Computed values

formula & symmetry & theory & valence-band separation E$_{v1}$ − E$_{v2}$ [eV] \\
\hline
Pb$_{12}$Ta$_9$O$_{20}$F$_{29}$ & I4/m, tetragonal & DFT-r2SCAN & 0.01 \\